| Compound | Theory | Remark | Thermochemical threshold energy at 0 K [eV] |
|---|---|---|---|
| the gas-phase dissociative ionization e⁻ + MoCpCl2 → MoCpCl + Cl⁺ + 2 e⁻ | PBE0-D3(BJ)//ωB97X-D3(BJ) | not checked against measurements | 16.88 |